Computed values

Formula & Case & Functional & Remark & 2D density of O(film)···Ti(electrode) close contacts [per nm²] & Shortest O(film)–Ti(electrode) distance [Å] & Mean contact distance d(O_film–Ti_electrode) [Å] & 2D density of F(film)···Ti(electrode) close contacts [per nm²] & Shortest F(film)–Ti(electrode) distance [Å] & Mean contact distance d(F_film–Ti_electrode) [Å] \\
\hline
(001)-oriented polar orthorhombic Hf$_{0.5}$Zr$_{0.5}$O$_2$ (space group Pca2_1) between short-circuited titanium-terminated TiN(111) electrodes & 8 cation planes thick, ordered alloy, rock-salt TiN strained to fit the film, abrupt single-domain model, polarization counted from cubic fluorite, with 1/2 O removed and 1/2 F added for each outermost cation at its top interface, polarized away from the top interface, at the interface that the polarization points away from & r²SCAN+rVV10 & not checked against measurements; the film became distorted at an interface & 11.4 & 2.03 & 2.12 & 6.3 & 2.03 & 2.18 \\